First-principles data

* HfCp2 adsorbed on Si-terminated HfSi(210) (axes b < c < a): optB88-vdW//rev-vdW-DF2 (remark: the same calculation in rev-vdW-DF2 missed its lab check) formation energy referenced to solid Hf and gas-phase CH4 and H2 9.03 eV
* aqueous half-reaction [RuOF3(OH)(H2O)] + 2 e⁻ ⇌ [RuF3(OH)3]²⁻: ωB97M-V/C-PCM//B3LYP-D4 with no outer waters and a literature proton hydration energy (remark: the same calculation in ωB97M-V/SMD missed its lab check) E° vs SHE 1.54 V